Computed values

- methyl-terminated amorphous SiO₂ with residual OH (2.8 Si-CH₃ and 1.4 OH per nm²), a model of SiOCH, reaction O-H* + Ru(acac)3 → O-Ru(acac)2* + Hacac (Ru(acac)3 = tris(acetylacetonato)ruthenium) at a full inhibitor layer of acetic acid (bound by AcOH + OH* → C2H3O2* + H2O; 0.7 per nm²), lateral cell area: 1.45 nm²: HSE06-D3(BJ)//r2SCAN+rVV10 (remark: not checked against measurements; one patch of a glass that a learned potential made; the slab may have a lower form) transition-state energy relative to the separated reactants 1.33 eV, reaction energy before product desorption, relative to the separated reactants 0.12 eV, reaction energy including product desorption, relative to the separated reactants 1.42 eV
- amorphous HfO2 with 6.7 OH per nm², reaction O-H* + Hf(MeCp)2Me2 → O-Hf(MeCp)Me2* + MeCpH (Hf(MeCp)2Me2 = dimethylbis(methylcyclopentadienyl)hafnium) at a full inhibitor layer of (dimethylamino)trimethylsilane (bound by SiMe3(NMe2) + H* → SiC3H9* + C2H7N; 2.5 per nm²), less one molecule per cell,, 1.19 nm² cell: optB88-vdW//r2SCAN+rVV10 (remark: not checked against measurements; one patch of a glass that a learned potential made) transition-state energy relative to the separated reactants 1.34 eV, ETS − EIS, with the adsorbed state as initial state (IS) 2.66 eV, ETS(inhibited) − ETS(uninhibited), each at its best site 1.55 eV, reaction energy before product desorption, relative to the separated reactants -1.03 eV, reaction energy including product desorption, relative to the separated reactants -0.33 eV